First-principles data

Formula & Theory & Remark & Valence band offset (film relative to the substrate) [eV] & Conduction band offset (film relative to the substrate) [eV] & experimental value \\
\hline
Co₃O₄(111)/Al₄C₃(0001) interface & r2SCAN+rVV10 with HSE06 band edges & - & -0.986 & 0.0715 & - \\
BaSnO₃(110)/ScAlO₃(100) interface & r2SCAN+rVV10 with HSE06 band edges & - & 0.436 & -3.51 & - \\
KHoS₂(101̄4)/GaAs(110) interface & r2SCAN+rVV10 with HSE06 band edges & 4f levels left out & -1.49 & 0.381 & - \\
Fm-3m MgS(100) on Ibam Ba2ZnBi2(010) & r2SCAN+rVV10 with HSE06 band edges & - & -2.76 & 1.04 & - \\
CdBr₂(0001) [4H polytype]/PrSF(001) interface & r2SCAN+rVV10 with HSE06 band edges & 4f levels left out & -0.982 & 0.829 & - \\
YCuO₂(112̄0)/AlInN₂(010) [wurtzite (10-10)] interface & r2SCAN+rVV10 with HSE06 band edges & - & 0.0366 & 1.45 & - \\
BaTe₂(112)/CdSiAs₂(110) interface & r2SCAN+rVV10 with HSE06 band edges & - & 0.404 & 0.0301 & - \\
I41/a SrAu2O4(110) on I-42d ZnSiAs2(110) & r2SCAN+rVV10 with HSE06 band edges & - & -1.03 & 0.400 & - \\
I-42d CaGeN2(001) on I-42d ZnGeAs2(100) & r2SCAN+rVV10 with HSE06 band edges & - & -1.85 & 1.14 & - \\
KTbS₂(0001)/Ge(100) interface, lattice match 2 & r2SCAN+rVV10 with HSE06 band edges & 4f levels left out & -0.502 & 1.97 & - \\
CaZn₂As₂(101̄1)/Ba₂Bi₂O₅(100) interface & r2SCAN+rVV10 with HSE06 band edges & - & 2.08 & 0.565 & - \\
NbRuSb(110)/CdSiAs₂(101) interface & r2SCAN+rVV10 with HSE06 band edges & - & 0.153 & -0.307 & - \\
cubic ZnS(110)/ZrSe₃(001) interface, lattice match 2 & r2SCAN+rVV10 with HSE06 band edges & - & -0.965 & 1.49 & - \\
CaMg₂Sb₂(0001)/GeSb₂Te₄(0001) interface & r2SCAN+rVV10 with HSE06 band edges & - & 0.212 & 1.16 & - \\
Ba₂ZnSb₂(011)/RbSmO₂(101̄4) interface, lattice match 2 & r2SCAN+rVV10 with HSE06 band edges & 4f levels left out & 1.88 & -2.39 & - \\
La₂Si₂O₇(001)/BaCu₂Se₂(100) interface & r2SCAN+rVV10 with HSE06 band edges & - & -3.15 & 2.11 & - \\
P-43m Cu3TaSe4(100) on Pm-3m BaSnO3(100) & r2SCAN+rVV10 with HSE06 band edges & - & 1.26 & 1.08 & - \\
Sm₂O₂Te(103)/orthorhombic CsPbBr₃(010) interface & r2SCAN+rVV10 with HSE06 band edges & 4f levels left out & 0.686 & 1.04 & - \\
Ta₂O₅(100)/trigonal SiO₂(101̄0) interface & r2SCAN+rVV10 with HSE06 band edges & - & 1.29 & -1.89 & the interface of SiO2 with Ta2O5: conduction band offset = 3.1 eV (in size, film) \\
R-3m NaHF2(01-12) on Pca21 ZrO2(100), fit 2 & r2SCAN+rVV10 with HSE06 band edges & - & -2.21 & 1.70 & - \\
SrO(100)/tetragonal ZrO₂(100) interface, lattice match 3 & r2SCAN+rVV10 with HSE06 band edges & - & 0.174 & -0.744 & - \\
P63/mmc Na3P(0001) on Fd-3m Si(111), fit 2 & r2SCAN+rVV10 with HSE06 band edges & - & -1.11 & -1.07 & - \\
I4/mmm Ba2ZrS4(001) on Fm-3m HoN(100) & r2SCAN+rVV10 with HSE06 band edges & 4f levels left out & -1.15 & -0.614 & - \\
KMgH₃(110)/BaSnO₃(110) interface, lattice match 4 & r2SCAN+rVV10 with HSE06 band edges & - & 0.631 & 1.66 & - \\
K₂PtCl₆(110)/Si(100) interface, lattice match 4 & r2SCAN+rVV10 with HSE06 band edges & - & -2.09 & -0.277 & - \\
LiO(0001)/hexagonal MoTe₂(0001) interface & r2SCAN+rVV10 with HSE06 band edges & - & -0.0571 & 3.10 & - \\
NaYS₂(0001)/YPO₄(100) interface & r2SCAN+rVV10 with HSE06 band edges & - & 4.33 & -0.355 & - \\
InSe(0001) [P6₃/mmc]/CaIn₂P₂(0001) interface & r2SCAN+rVV10 with HSE06 band edges & - & -1.05 & -1.07 & - \\
GeAsSe(001)/Sr₃GeO(010) interface & r2SCAN+rVV10 with HSE06 band edges & - & -1.21 & 0.413 & - \\
LaInO₃(100)/CuGaSe₂(110) interface & r2SCAN+rVV10 with HSE06 band edges & - & -2.41 & 0.573 & - \\
R-3 MnTiO3(01-12) on Cmc21 Ge2ON2(100), fit 2 & r2SCAN+rVV10 with HSE06 band edges & - & 1.03 & -0.0771 & - \\
ZnIn₂Se₄(100)/Ba₂ZnN₂(001) interface & r2SCAN+rVV10 with HSE06 band edges & - & -1.65 & -1.01 & - \\